DFT results

With r2SCAN+U, we obtain for monoclinic PdCu3Tl2F12 (C2) a maximum spin moment within an atomic sphere of 0.81 μ_B. With r2SCAN, we obtain for trigonal Zn2EuP2 (P-3m1) an electronic density of states at the Fermi level N(EF) of 0.13 per eV per atom. Calculations on monoclinic MnPb2SrCl8 (P2/m) with r2SCAN+U+rVV10 yield an energy separation to the next valence band of the same spin of 0.06 eV. With r2SCAN+U, we obtain for orthorhombic CaMnO5As (P212121) a per-atom electron population of the occupied O(2p) states of 5.1 and a DOS-weighted average of E − E_VBM over occupied O 2p states of -3.53 eV. With r2SCAN shifted to the HSE06 gap, we obtain for rhombohedral Be2Ag2KF7 (R32) a long-wavelength index of refraction of 1.50, an electronic part of the relative permittivity (εel) of 2.26, an index of refraction at 589 nm of 1.52, a Δn (long-wavelength limit) of 0.023, a birefringence value (Δn) at λ = 589 nm of 0.025 and an Abbe value of 52. Calculations on orthorhombic Au3Ba4Br (Cmmm) with r2SCAN yield a N(EF) with SOC of 0.33 per eV per atom. With r2SCAN+U, we obtain for tetragonal Mn2Ca3Ge3O12 garnet an effective mass of holes in the a–b plane of 21 mₑ and a hole effective mass along c of 37 mₑ. With r2SCAN with spin–orbit coupling, we obtain for monoclinic C11H8Br2 (P21) a r2SCAN-calculated gap including spin-orbit effects of 2.38 eV. Calculations on orthorhombic Pd4La2SrGe4 (Immm) with r2SCAN yield an elastic stiffness constant C44 of 26.9 GPa, an elastic stiffness constant C55 of 34.1 GPa and an elastic stiffness constant C66 of 26.3 GPa. With r2SCAN+rVV10, we obtain for orthorhombic La2Ge2Bi (Cmmm) an interband imaginary permittivity ε″ at 3 eV of 16 and an interband imaginary permittivity ε″ at 5 eV of 8.3. With r2SCAN, we obtain for tetragonal TaTiCu6S8 (P-4m2) a CIELAB lightness of 54, a CIELAB a* (+ red, − green) of 2, a yellowness (b*) of -13 and a C*ab of 13. Calculations on La4NiAl3O12 (I4/mmm) with r2SCAN+U shifted to the HSE06 gap yield an ordinary-ray index of refraction at a wavelength of 589 nm of 2.16 and a c-axis refractive index at 589 nm of 2.30. Calculations on trigonal FeMnCsCl6 (P312) with HSE06 yield a computed Eg (direct) of 2.34 eV. With r2SCAN, we obtain for RhPd3Pt8 (P1) a nearest-neighbour Pt–Pt distance of 2.74 Å, a nearest-neighbour Rh–Pt distance of 2.74 Å and a nearest-neighbour Pd–Pt distance of 2.75 Å. With r2SCAN, we obtain for hexagonal Hf5Ge4 (P63/mcm) a real part of the dielectric function at 633 nm of 7.3 and an absorptive part ε2 of the complex permittivity for 633 nm light of 22. With r2SCAN+rVV10, we obtain for tetragonal K2RbSeF (P4/mmm) a zz component of the Rb electric-field-gradient tensor in its principal axis system of -4.34 ×10²¹ V/m², a rubidium electric field gradient (EFG) asymmetry parameter of 0.00, a Rb quadrupolar coupling magnitude of 14.0 MHz, a frequency of the uppermost Rb NQR line of 7.01 MHz, a zz component of the K electric-field-gradient tensor in its principal axis system of -2.71 ×10²¹ V/m² and a potassium electric field gradient (EFG) asymmetry parameter of 0.08. Calculations on SrAgF4 (I41/a) with r2SCAN yield an average spin moment ms per Ag site including the moments it induces of 1 μ_B. With r2SCAN, we obtain for hexagonal AuZr5Sb3 (P63/mcm) a real part of the dielectric function at 633 nm of 0.30 and an absorptive part ε2 of the complex permittivity for 633 nm light of 19. Calculations on TaCrAlC (P63mc) with r2SCAN yield a zz component of the Ta electric-field-gradient tensor in its principal axis system of 13.9 ×10²¹ V/m², a tantalum electric field gradient (EFG) asymmetry parameter of 0.15, a Ta quadrupolar coupling magnitude of 1065 MHz, a frequency of the uppermost Ta NQR line of 228 MHz, a zz component of the Cr electric-field-gradient tensor in its principal axis system of 1.71 ×10²¹ V/m² and a chromium electric field gradient (EFG) asymmetry parameter of 0.15. With r2SCAN, we obtain for rhombohedral RhAg6F12 (R-3) a G of 12.6 GPa, an elastic modulus of 35.5 GPa, a negative ratio of transverse to axial strain of 0.41, a calculated density of 5.88 g/cm3, a bulk modulus B of 64.7 GPa and an AU of 0.12. With r2SCAN+U shifted to the HSE06 gap, we obtain for LiPm2FeO6 (R-3) a long-wavelength index of refraction of 2.49, an electronic part of the relative permittivity (εel) of 6.22, an index of refraction at 589 nm of 2.74, a Δn (long-wavelength limit) of 0.027, a birefringence value (Δn) at λ = 589 nm of 0.018 and a direct absorption edge (α = 1 μm⁻¹) of 2.82 eV. With r2SCAN+U, we obtain for monoclinic BaNiP2O8 (C2/m) a conduction-band density-of-states effective mass of 5.2 mₑ, an effective density of states at the conduction band edge at 300 K of 3e+20 cm⁻³, an energy offset of the second conduction band from the first of 0.38 eV, an effective mass of a hole (m*h) of 5.2 mₑ, a density-of-states mass md* for holes of 11 mₑ and a hole effective density of states (Nv) at 300 K of 9.7e+20 cm⁻³. With r2SCAN+rVV10, we obtain for monoclinic GdRbCl4 (P2/c) a nearest-neighbour Gd–Cl distance of 2.56 Å and a nearest-neighbour Rb–Cl distance of 3.19 Å. With r2SCAN, we obtain for trigonal Hf2YP3 (P-3m1) a bulk modulus K of 129 GPa.